[DFT-PBEsol] K2PbSTe [P21/m, no. 11]: static dielectric constant = 10.1
[DFT-PBEsol] Ta2ZrMoP4 [P3m1, no. 156]: E_form = -1.02 eV per atom